First-principles data

Ni(EtCp)2 adsorbed on Al/Ni-terminated NiAl(110) by rev-vdW-DF2 -> r_max(C–C), adsorbate-internal bonds 1.53 angstrom, longest Ni-C bond length in the adsorbate 2.16 angstrom
Ru(hfac)(CO) adsorbed on Ru(0001), hfac: hexafluoroacetylacetonate by rev-vdW-DF2 -> r_max(C–C), adsorbate-internal bonds 1.54 angstrom, longest C-F bond length in the adsorbate 1.37 angstrom
SiH3OCH(CH2N(CH3)2)(CH3) adsorbed on Ni(111) by rev-vdW-DF2 -> r_max(C–C), adsorbate-internal bonds 1.53 angstrom, longest C-N bond length in the adsorbate 1.45 angstrom, adsorbate C–H bond length 1.14 angstrom, adsorbate C–O bond length 1.43 angstrom, adsorbate O–Si bond length 1.66 angstrom, longest Si-H bond length in the adsorbate 1.50 angstrom